formula	space group	theory	remark	result
Cu<sub>2</sub>Cr<sub>3</sub>TaS<sub>8</sub>	R-3m, rhombohedral	DFT (PBEsol)	not the ground state	second-order elastic constant C<sub>13</sub> 62.68 GPa; second-order elastic constant C<sub>33</sub> 123.5 GPa; second-order elastic constant C<sub>44</sub> 37.95 GPa; highest spin magnetic moment among all atomic sites 2.580 μB; ν<sub>VRH</sub> 0.315; aggregate compressional wave velocity V<sub>P</sub> 5.368 km/s
Co8Cu	I4/mmm	DFT (PBEsol)	-	second-order elastic constant C<sub>13</sub> 188.0 GPa; second-order elastic constant C<sub>33</sub> 313.2 GPa; second-order elastic constant C<sub>44</sub> 159.5 GPa; highest spin magnetic moment among all atomic sites 1.633 μB; ν<sub>VRH</sub> 0.300; aggregate compressional wave velocity V<sub>P</sub> 6.300 km/s
ZrHfSnS<sub>6</sub>	P3m1, trigonal	r2SCAN+rVV10	-	second-order elastic constant C<sub>13</sub> 9.63 GPa; second-order elastic constant C<sub>33</sub> 34.44 GPa; second-order elastic constant C<sub>44</sub> 9.74 GPa; ν<sub>VRH</sub> 0.227
AuBiO<sub>2</sub>	P6<sub>3</sub>/mmc, hexagonal	DFT (PBEsol)	-	second-order elastic constant C<sub>13</sub> 99.91 GPa; second-order elastic constant C<sub>33</sub> 205.8 GPa; second-order elastic constant C<sub>44</sub> 3.61 GPa; median photon energy of the optical transitions 4.918 eV; ν<sub>VRH</sub> 0.437